Computed values

an additional ruthenium atom in the amorphous Y2O3 matrix (charge state q = -1, electron chemical potential at midgap, average over the cells' most stable sites) was studied in DFT-r2SCAN (remark: not checked against measurements; a learned potential made the glass; charge or spin leaves the guest in some cells; the glass settled further in some cells), where its incorporation energy with respect to bulk Ru equals 4.70 eV and its solution energy relative to a free Ru atom equals -1.57 eV.
Within DFT-PBEsol, t-HfO2 (P42/nmc) with 3.12% N on the anion sites and 1.56% compensating O vacancies (per O site) (epitaxially matched to polar-phase (001) at 0% in-plane biaxial strain, oriented to minimize its own energy, Hf32O61N2 cell) (remark: not checked against measurements; the tetragonal cell is distorted, and is tetragonal only on average) is found to have a short lattice constant of the pseudocubic cell of 5.020 angstrom, a middle pseudocubic lattice parameter of 5.078 angstrom and a longest pseudocubic lattice constant of 5.224 angstrom.
A surface Hf atom (bonded to 4 O and 2 F, and to Cl of the adsorbate; 1.0 Å below the adsorbate-free surface's top heavy atom) beside intact adsorbed ZrCl4 on (001) facet of monoclinic-phase HfO2, fluorinated to 7.6 bridging F per nm² (θ = 0.95 nm⁻²) was studied in HSE06 ΔSCF on r²SCAN+rVV10 geometries (remark: its lab check passed, but had no case like this; one of several forms of this termination; the surface is metastable, as it has a lower form; its calibration, in a metal, may not carry over; less sure for a transition metal in a compound), where its binding energy Eb of the hafnium 4f7/2 level with respect to the vacuum level of the surface without adsorbates (calibrated to one measured line) equals 22.65 eV.
the gas-phase dissociative ionization e⁻ + Mg(OiPr)2 → Mg(OiPr) + OiPr⁺ (rearranged) + 2 e⁻ was studied in PBE0-D3(BJ)//ωB97X-D3(BJ) (remark: not checked against measurements), where its thermochemical threshold at 0 K equals 9.46 eV.
the reaction SiHCl3* → SiHCl2* + Cl* on Si-terminated NbSi2(10-12) precovered with 6.5 Br per nm² (1.53 nm² cell) was studied in harmonic transition-state theory on RPBE//rev-vdW-DF2 (remark: the surface itself rearranges; the layer rearranges into a higher form than its reference, and a lower one may exist), where its lg(k_rev/s⁻¹) at 300 °C, site-normalised, unit coverages equals -3.6 and its decadic logarithm of the reactive sticking coefficient at 300 °C in the absence of blocking by the layer equals -39.0.
Within ωB97M-V/C-PCM//B3LYP-D4, hydrolytic cleavage of the aluminum–phosphorus bond of the AlP model compound Al(OH)2(H2O)-PH2 by H2O in an aqueous medium (3 further explicit waters, in pure water, an alternative to the lowest path found, hydrolysis) (remark: this method missed its lab check; the metal has fewer neighbors than in many solids, so may react far more easily than its film; the metal may hold too few waters; ωB97M-V's barriers on metals are below measured ones) is found to have a Gibbs free energy barrier at 25 °C (largest rise from the reactants or any preceding minimum) of 49.5 kJ mol⁻¹.
One triplet O2 molecule in Al2O3 glass (bottleneck of one cell, d(center–nearest atom) = 1.2 Å in the unperturbed host, guest–host d_min = 2.02 Å for O···Al) was studied in r²SCAN on r²SCAN+rVV10 geometries (remark: not checked against measurements; a learned potential made the glass; bonds of the glass change; the search can miss sites where the gas takes an electron or reacts; for the intact gas, which may also react with the glass; what the saddle joins is unconfirmed; the barrier is only a lower bound for its path; the gas is partly an ion, which semilocal DFT favours; some of the gas's spin passes to the glass; a lower path may be missing), where its Ea for permeation (highest transition state on the easiest route through the glass vs. the free gas) equals 4.75 eV and its percolation barrier for diffusion through the glass, measured from the deepest site equals 3.38 eV.
rhombohedral GeTe (germanium telluride) in #160 (polar rhombohedral phase, uniaxial tensile stress along [2-1-10], lateral stresses relaxed) was studied in RPBE (remark: past the first instability in r2SCAN), where its Cauchy stress at 20% tensile strain equals 6.58 GPa, its Cauchy stress at 22.5% tensile strain equals 6.49 GPa and its Cauchy stress at 25% tensile strain equals 5.72 GPa.
Within DFT-HSE06, a vacancy of Hf in HfZrO4 in Pc (net spin 0 μB at charge -2 and 1 μB at charge -3, in a metastable form at charge -3) (remark: a lower electronic state was found; one charge is never the lowest (negative U); one vibration describes it poorly; the host also self-traps holes; from an extrapolated curve; such barriers missed their lab check, and real ones can be far lower) is found to have a Marcus-theory energy barrier to hole capture, initial charge -3 of 0.15 eV.
cubic PtAl2 (platinum dialuminide) in #225 (cubic fluorite, compressed along [111] with the remaining strain components free to relax) was studied in DFT-r2SCAN (remark: past the first instability in r2SCAN), where its lateral strain ε_lat parallel to [1-10] at 8% axial shortening equals 2.8 %, its lateral strain ε_lat parallel to [1-10] at 10% axial shortening equals 3.5 %, its lateral strain ε_lat parallel to [1-10] at 12% axial shortening equals 4.2 %, its lateral strain ε_lat parallel to [1-10] at 14% axial shortening equals 4.9 %, its lateral strain ε_lat parallel to [1-10] at 16% axial shortening equals 5.6 % and its lateral strain ε_lat parallel to [1-10] at 18% axial shortening equals 6.3 %.
Within PBEsol on HSE06 geometries, the Si-F pair (Si_Hf–F_O) in hafnon (hafnium silicate) (charge +2, spin 1/2, about C1 symmetry, nucleus: F with 1 Si at 1.64 Å and 1 Hf at 2.47 Å, part of the defect, 2.82 Å from the atom with the most spin) (remark: in a test radical the isotropic part was over 25% off the all-electron value) is found to have an isotropic ¹⁹F hyperfine coupling constant of -7.88 MHz and a ¹⁹F dipolar hyperfine coupling T (A∥ = A_iso + 2T) of 1.69 MHz.
Within r²SCAN+rVV10 with HSE06 band edges, K on Ga's site in zinc-blende GaSb in F-43m (in the growth that favours it most, with chemical potentials relative to the elements of -1.17 eV for K and -0.33 eV for Ga) (remark: an unsure finite-size correction; not converged with the cell's size; not checked against measurements) is found to have an E_form at the VBM (q = 0) of 3.10 eV, an E_form at the VBM (q = -1) of 3.49 eV, an E_form at the VBM (q = -2) of 3.94 eV and a formation energy for EF in the middle of the band gap of 3.05 eV.
A recoiling Ga atom in GaN in P63mc (wurtzite structure, bonded to 4 N, 192-atom cell at 0 K, kicked along [0.91 -0.22 -0.69 -1], 48° from pointing at a bonded neighbour, on a line that passes 0.9 Å from the N atom 4.5 Å ahead, one trajectory after a recoil of 29.7 eV) was studied in RPBE on r²SCAN geometries (remark: not checked against measurements), where its excess potential energy ΔE_pot over the pristine lattice at the trajectory's highest-energy snapshot equals 21.85 eV.
aqueous [Sb(C6H4O7)(H2O)2]⁻ (roughly square pyramidal, singlet, ligand bound by 1 alcohol O and 2 carboxyl O; ligand, in any protonation state: citrate) was studied in ωB97M-V/SMD//B3LYP-D4 with no outer waters, where its energy of the highest occupied molecular orbital equals -9.572 eV, its LUMO eigenvalue (state may have diffuse character) equals 0.734 eV, its solvation energy from a continuum solvent model equals -391.6 kJ mol⁻¹ and its dipole moment in the center-of-mass frame equals 21.52 D.
An In atom (with a share of the trapped electrons; neighbours O at 2.16, 2.25, 2.27 and 2.28 Å; nearest metal Zn at 2.72 Å; 1.8 Å from the defect) at an O vacancy (charge 0; the missing O was bonded to 2 In and 2 Zn; nearest metals Zn at 1.4 Å, In at 1.8 Å, Zn at 2.3 Å, In at 3.1 Å and Zn at 3.2 Å) in amorphous oxide with a metal composition of In:Ga:Zn = 1:3:2 was studied in HSE06 ΔSCF on r²SCAN geometries (remark: not checked against measurements; a learned potential made the glass), where its indium 3d core-level binding energy minus its mean value in the film without defects equals -0.32 eV.
Within r²SCAN+rVV10, a Si dangling bond (backed by three C) near the interface of SiO2 on 4H-SiC(11-20) (0.8 Å into the 4H-SiC from interface 1, total charge 0, reaction: Si-H + H2O → Si-OH + H2) (remark: one path at one site in one model; the reactants have a lower arrangement; not checked against measurements) is found to have a reactant-state energy measured from the neutral passivated site and a gas-phase H2O molecule at infinite separation of -0.45 eV.
A Ga atom (bonded to 5 O at 1.89 to 2.13 Å) in amorphous oxide with a metal composition of In:Ga:Zn = 2:3:1 (pristine structure from quench run 4) was studied in r²SCAN with semicore states (remark: such values missed their lab check; a learned potential made the glass), where its C_Q(⁷¹Ga) equals -11.8 MHz.
An In atom (bonded to 5 O; to 4 O without the defect; 2.48 Å from the defect) at an O vacancy holding two H (charge +2; as one H on metal and a hydroxyl; the missing O was bonded to 4 In; nearest metals In at 2.1 Å, In at 2.3 Å, In at 2.5 Å, In at 2.6 Å and Ga at 3.3 Å) in amorphous oxide with a metal composition of In:Ga:Zn = 4:1:1 was studied in LAK on r²SCAN geometries (remark: such values missed their lab check, which had only other elements; a learned potential made the glass), where its indium-115 quadrupolar coupling C_Q equals 291 MHz.
Interstitial O next to a vacancy of Lu in Al3Lu in Pm-3m was studied in DFT-r2SCAN (remark: not checked against measurements), where its E_f − E_f,min for O sites, Al-rich limit bounded by zero native defect formation energy equals 0.00 eV, its E_f − E_f,min for O sites, Lu-rich limit bounded by zero native defect formation energy equals 2.73 eV and its ΔEf relative to the most stable O site (midpoint chemical potentials) equals 1.22 eV.
Within DFT-HSE06, H_i near the Si3N4/GaN interfaces (polar faces of GaN) (in GaN, 2.3 Å from the Ga-face GaN(0001)/Si3N4 interface (no. 1), bonded to 1 N for q = +1 and 2 Ga for q = -1) (remark: one site in one model; this method missed its lab check; includes rebonding) is found to have a configuration coordinate displacement ΔQ for the +1/-1 transition of 8.5 amu^½ Å.
oxidation of the Ge-H bond of GeH2(SiH3)-H (SiGe cluster model) by H2O2(aq) with HF(aq) (extra explicit H2O: 3, etchant: 1 M and preassociated, oxidation: single-step) was studied in ωB97M-V/SMD//B3LYP-D4 (remark: this method missed its lab check; probably too high, as this functional overestimates saddles with a long O-O bond), where its Gibbs free energy of activation from the separated reactants, Ge–O and H–O forming, Ge–H and O–O breaking, H transferred, T = 25 °C equals 152.7 kJ mol⁻¹.
GaAs (F-43m) with Hf on 6.25% of the Ga sites (1.4×10²¹ cm⁻³) (periodic array of neutral dopants, at the undoped r2SCAN lattice, no spin-orbit coupling) was studied in HSE06 on r²SCAN geometries (remark: not checked against measurements), where its average energy above EV of the second-lowest minority-spin Hf d-derived level in the CB equals 2.71 eV, its band bottom of the second-lowest minority spin Hf d resonance in the conduction band relative to EV equals 2.55 eV, its upper limit of the second-lowest minority-spin hafnium d level inside the conduction band, above the VBM equals 2.83 eV, its filling of the second-lowest minority-channel Hf d resonance in the conduction band equals 0.0 % and its Hf projection of the second-lowest Hf d level in the minority-spin conduction band equals 42 %.
Within DFT-HSE06, the vacancy-C pair (V_Ge–C_Si) in zincblende SiGe (chemically ordered alloy, total spin moment of 1 μ_B in the -1 charge state and 0 μ_B in the -2 charge state) (remark: the same atoms are lower as another defect; such barriers missed their lab check, and real ones can be far lower) is found to have a classical electron capture barrier at charge -1 from the configuration coordinate diagram of 0.03 eV, a nonradiative electron capture barrier in the Marcus approximation, charge state -1 before capture of 0.01 eV and a Marcus-theory energy barrier to hole capture, initial charge -2 of 0.78 eV.
Within PBEsol on rescaled r²SCAN geometries, He at an interstitial site (He_i) in cubic OsAl in #221 (at 1 bar He, assuming no compound formation) (remark: not checked against measurements) is found to have a log10 of the equilibrium concentration of dissolved He in atoms per host atom at 100 °C of -72.1, a log10 of the equilibrium concentration of dissolved He in atoms per host atom at 400 °C of -42.7 and a log10 of the equilibrium concentration of dissolved He in atoms per host atom at 800 °C of -29.0.